Calculated properties

## C3Si2 [No. 12], under uniaxial strain of -1% in the [100] direction
DFT-HSE06 results
calculated band gap: 1.86 eV

## CrSe4Te2W2 [No. 156]
DFT-HSE06 results
calculated band gap: 1.20 eV

## CuRu3Ta8 [No. 123]
r2SCAN+SOC results
calculated band gap: 0.00 eV

## Hf2Se10V2W [No. 164]
HISS results
calculated band gap: 0.00 eV